## BaOsRuO6 in P312
HSE06 results
remark: doubtful
calculated bandgap energy: 1.3 eV

## monoclinic InSbS in #11, using the InAsS cell parameters
PBEsol results
calculated bandgap energy: 0.0 eV